At the HSE06-D3(BJ) on r2SCAN+rVV10 geometries level, a single N atom on free-standing nanoporous graphene (one hexagon of six C atoms removed, 6 pore-edge atoms substituted by O) (at its lowest-energy site) (remark: bonds of the sheet break open; new bonds form within the sheet) shows a M$_{tot}$ (spin) of 1 Bohr magnetons. According to HSE06 (partly with r2SCAN force constants) + T-matrix and Boltzmann transport, Nb incorporated on the Si sublattice in 4H-SiC (4H structure, k site of the Si sublattice, charge-neutral defect, 1 unpaired spin, mean over crystal directions) (remark: the same calculation in r2SCAN missed its lab check; leaves out scattering by the defect's spin or reorientation; rough, as its electronic state depends on the k-points; the force constants are rough) has a k$_{L}$ (300 K, defect conc. 1e17 cm⁻³) of 464 W/(m K), a lattice component of the thermal conductivity at room temperature with 1 × 10¹⁸ defects per cm³ of 428 W/(m K), a lattice thermal conductivity κ$_{l}$ (300 K, 1e19 defects/cm³) of 301 W/(m K) and a phonon thermal conductivity at room temperature and a defect density of 1 × 10²⁰ cm⁻³ of 129 W/(m K). At the HSE06 on r2SCAN geometries level, an extra Rh atom in borophosphosilicate glass with three B and two P to 14 Si (charge 0, mean over cells' lowest sites) (remark: not checked against measurements; the glass is a bond-switching model) shows a solution energy referenced to the isolated Rh atom of -1.41 eV. At the r2SCAN+rVV10 level, an orthorhombic (Pca2_1) HfO$_{2}$(001) ferroelectric capacitor with Ir(110) electrodes at zero bias (8 cation planes thick, fcc Ir strained to fit the film, abrupt single-domain model, polarization counted from cubic fluorite, polarized from bottom to top, with one O moved from the film's outermost layer into the electrode at the top interface, one per 79 Å², neutral cell) (remark: not checked against measurements; an electrode reconstructed; the defect may be spread over several sites) shows a Bader electron transfer from the defect to the bottom electrode atoms of 0.01, a number of electrons donated by the defect to the top electrode's own atoms (Bader analysis) of 0.10, a Bader partial charge of the migrated O of -0.86 e and a distance the moved O sits past the electrode's first metal plane of 1.34 Å. According to RPBE on r2SCAN geometries, Cr incorporated on the Ti sublattice in TiC (Fm$\bar{3}$m, #225) has a local magnetic moment on Cr of 0.96 Bohr magnetons. At the ωB97X-D3(BJ) level, the gas-phase protolysis Al(CH3CH(CH3)O)(CH3)2 + HI → Al(CH3CH(CH3)O)(CH3)I + CH4 shows a length of the reacting Al–C bond in the first reactant of 1.95 Å, a Mayer bond index for the Al-C bond that reacts in the first reactant of 1.08, a Hirshfeld partial charge on the Al atom of the first reactant of 0.61 e, a r(H-I) for the reacting bond of reactant 2 of 1.61 Å and a Mayer bond order of the reacting H-I bond in the second reactant of 0.99. According to PBEsol, cation-codoped polar orthorhombic HfO$_{2}$ containing Y (3.12% of cation sites) and V (3.12% of cation sites) (zero stress, single Hf$_{30}$YVO$_{64}$ SQS, single domain, axis 1 ∥ long axis, axis 3 ∥ P (fluorite reference)) (remark: not checked against measurements) has a second-order elastic constant C44 of 83 GPa, a second-order elastic constant C55 of 80 GPa and a second-order elastic constant C66 of 119 GPa. At the RPBE on r2SCAN geometries level, Ag diffusion by exchange with a vacancy in NbB$_{2}$ (P6/mmm, #191) (substitutional on the Nb site, paired with V_Nb) (remark: not checked against measurements; an upper bound; activation energies built on it missed their lab check) shows a migration barrier within the (001) plane of 5.32 eV, an upper limit on the migration energy for diffusion in all three dimensions of 7.69 eV and a maximum saddle-point energy of the dopant-moving jumps, with the lowest dopant–vacancy pair as zero of 0.36 eV. According to transition-state theory with Eckart tunneling on r2SCAN-D4//ωB97X-D3(BJ), the gas-phase protolysis Ir(cod)Cp + N2H4 → Ir(NH2NH)(cod) + CpH (cod: 1,5-cyclooctadiene) (remark: the same calculation in ωB97M-V missed its lab check on rates) has a decadic logarithm of the reaction rate constant in cm³ per molecule per second at 100 °C in the high-pressure limit of -27.9, a decadic logarithm of the reaction rate constant in cm³ per molecule per second at 200 °C in the high-pressure limit of -25.1, a decadic logarithm of the reaction rate constant in cm³ per molecule per second at 300 °C in the high-pressure limit of -23.3 and a decadic logarithm of the reaction rate constant in cm³ per molecule per second at 400 °C in the high-pressure limit of -22.0. According to harmonic transition-state theory on optB88-vdW//rev-vdW-DF2, the reaction Cu(Me-amd)* → Cu(CH3NC(CH3)NCH2)* + H* on Al-terminated θ-CuAl2(001) precovered with 15.7 Al per nm² (1.46 nm² cell, Me-amd: N,N'-dimethylacetamidinate) (remark: the same calculation in rev-vdW-DF2 missed its lab check on clean surfaces' barriers; the surface itself rearranges; no saddle was found on the path; may be too fast, as any rise to the separated fragments isn't counted) has a log10 of the reactive sticking probability at 300 °C of 0.0. According to r2SCAN-D4//ωB97X-D3(BJ), the gas-phase dissociation As(NEt2)2(OH) → As(NEt2)(OH) + NEt2 (remark: not checked against measurements) has a BDE(0 K) of 2.23 eV. According to r2SCAN+rVV10//rev-vdW-DF2, the reaction Ru(hfac)2(CO)2* + O* → Ru(hfac)2(CO)* + CO2* on Ru(0001) (hfac: hexafluoroacetylacetonate) (remark: the same calculation in rev-vdW-DF2 missed its lab check; a lower path, on which other bonds change too, may exist) has a barrier height from the separately adsorbed reactants of 2.24 eV.